According to optB88-vdW, hexagonal TiCoSi (titanium cobalt silicide) [P-62m, #189] (-1.5% axial strain in the [0001] direction) has a density of states within about 0.2 eV of the Fermi energy of 0.805 states/eV per atom. Experiment gives unstrained Fe0.5Ni0.5 (alloy, Fm-3m) an ordered moment of 2.54 μB (single crystal, for Fe, 300 K, disordered, neutron scattering). According to PBEsol, L10 NiFe [P4/mmm] (+1% biaxial strain in the (001) plane, other dimensions held) has a density of states within about 0.2 eV of the Fermi energy of 0.637 states/eV per atom, a mean Fermi speed of 4.578 10⁵ m/s, a spin polarisation near the Fermi level of -39.36 %, a highest spin moment of any atom of 2.575 Bohr magnetons, a ΔE vs. the undeformed cell of 2.963 meV atom⁻¹ and an average in-plane normal stress (+ tensile, − compressive) of 4.371 GPa. According to PBEsol, MoN [P63/mmc] (+0.8% uniaxial strain along [0001]) (remark: doubtful: the average over energy may be far from the value at the Fermi level itself, and can even change the other way) has a density of states within about 0.2 eV of the Fermi energy of 0.379 states/eV per atom. At the PBEsol level, CsCl-type nickel monoaluminide (+1.2% axial strain in the [001] direction) shows a density of states within about 0.2 eV of the Fermi energy of 0.411 states/eV per atom, a mean Fermi speed of 7.056 10⁵ m/s, a ΔE vs. the undeformed cell of 0.783 meV atom⁻¹ and a σ (uniaxial, tension positive) of 1.687 GPa.